Formula & Symmetry & System & Method & Remark & Result \\
\hline
m-hafnium oxide & - & Ca-Nb pair (CaHf–NbHf), ground-state structure at each charge state q & HSE06 hybrid DFT & the pair may not be bound; the supercell may bias an open shell's anisotropy; not checked against measurements & slope of the formation energy with tensile biaxial strain in the (001) plane (charge -3, Fermi level at the valence band top) -285 meV/%; slope of the formation energy with tensile strain under uniaxial stress along [100] (charge -3, Fermi level at the valence band top) -179 meV/% \\
HfZrO4 & Pc & N on O's site next to N on O's site, an ordered alloy, in its lowest form at each charge & HSE06 hybrid DFT & the supercell may bias an open shell's anisotropy; not checked against measurements & slope of the formation energy with tensile biaxial strain in the (001) plane (charge +1, Fermi level at the valence band top) -62 meV/%; slope of the formation energy with tensile strain under uniaxial stress along [100] (charge +1, Fermi level at the valence band top) 15 meV/% \\
α-Al2O3 & R-3c & Ca on Al's site next to interstitial Cu, in its lowest form at each charge & r2SCAN meta-GGA & the supercell may bias an open shell's anisotropy; not checked against measurements & slope of the formation energy with tensile biaxial strain in the (001) plane (charge +2, Fermi level at the valence band top) -362 meV/%; slope of the formation energy with tensile strain under uniaxial stress along [100] (charge +2, Fermi level at the valence band top, minimum over orientations) -141 meV/%; slope of the formation energy with tensile strain under uniaxial stress along [100] (charge +2, Fermi level at the valence band top, maximum over orientations) -119 meV/% \\
alpha-quartz silica & - & Al-N pair (AlSi–NO), ground-state structure at each charge state q & r2SCAN meta-GGA & the supercell may bias an open shell's anisotropy; not checked against measurements & slope of the formation energy with tensile biaxial strain in the (001) plane (charge 0) -65 meV/%; slope of the formation energy with tensile strain under uniaxial stress along [100] (charge 0, minimum over orientations) -51 meV/%; slope of the formation energy with tensile strain under uniaxial stress along [100] (charge 0, maximum over orientations) 3 meV/% \\
HfSiO4 & I41/amd & Al on Si's site next to Si on Hf's site, in its lowest form at each charge & HSE06 hybrid DFT & the supercell may bias an open shell's anisotropy; not checked against measurements & slope of the formation energy with tensile biaxial strain in the (001) plane (charge -2, Fermi level at the valence band top) -66 meV/%; slope of the formation energy with tensile strain under uniaxial stress along [100] (charge -2, Fermi level at the valence band top, minimum over orientations) -65 meV/%; slope of the formation energy with tensile strain under uniaxial stress along [100] (charge -2, Fermi level at the valence band top, maximum over orientations) 3 meV/% \\
beta-gallium oxide & - & Ca-Mg pair (CaGa–MgGa), ground-state structure at each charge state q & HSE06 hybrid DFT & the pair may not be bound; the supercell may bias an open shell's anisotropy; not checked against measurements & slope of the formation energy with tensile biaxial strain in the (001) plane (charge -1, Fermi level at the valence band top) -298 meV/%; slope of the formation energy with tensile strain under uniaxial stress along [100] (charge -1, Fermi level at the valence band top) -68 meV/% \\
monoclinic ZrO2 & P21/c & Cl on O's site next to Y on Zr's site, in its lowest form at each charge & r2SCAN meta-GGA & the supercell may bias an open shell's anisotropy; unreliable, as a carrier is only weakly bound; not checked against measurements & slope of the formation energy with tensile biaxial strain in the (001) plane (charge -1, Fermi level at the valence band top) -368 meV/%; slope of the formation energy with tensile strain under uniaxial stress along [100] (charge -1, Fermi level at the valence band top) -83 meV/% \\
MgO & Fm-3m & B on Mg's site next to Ti on Mg's site, in its lowest form at each charge & r2SCAN meta-GGA & the supercell may bias an open shell's anisotropy; not checked against measurements & slope of the formation energy with tensile biaxial strain in the (001) plane (charge +1, Fermi level at the valence band top, minimum over orientations) -102 meV/%; slope of the formation energy with tensile biaxial strain in the (001) plane (charge +1, Fermi level at the valence band top, maximum over orientations) -85 meV/%; slope of the formation energy with tensile strain under uniaxial stress along [110] (charge +1, Fermi level at the valence band top, minimum over orientations) -74 meV/%; slope of the formation energy with tensile strain under uniaxial stress along [110] (charge +1, Fermi level at the valence band top, maximum over orientations) -7 meV/% \\
cuprous oxide & Pn-3m & Zn-H pair (Zn_Cu–H_i), ground-state structure at each charge state q & DD-r²SCAN & the supercell may bias an open shell's anisotropy; not checked against measurements & slope of the formation energy with tensile biaxial strain in the (001) plane (charge +1, Fermi level at the valence band top, minimum over orientations) -26 meV/%; slope of the formation energy with tensile biaxial strain in the (001) plane (charge +1, Fermi level at the valence band top, maximum over orientations) 25 meV/%; slope of the formation energy with tensile strain under uniaxial stress along [110] (charge +1, Fermi level at the valence band top, minimum over orientations) -11 meV/%; slope of the formation energy with tensile strain under uniaxial stress along [110] (charge +1, Fermi level at the valence band top, maximum over orientations) 16 meV/% \\